Computed values

## amorphous C53H47 at 1.993 g/cm³
r2SCAN+rVV10 results
remark: a learned potential made the glass
Young modulus: 173 GPa
average coordination number: 3.54
bond length averaged over all bonds: 1.486 Å
formation energy E_f: 0.132 eV per atom
hydrostatic stress (compression positive): 16 GPa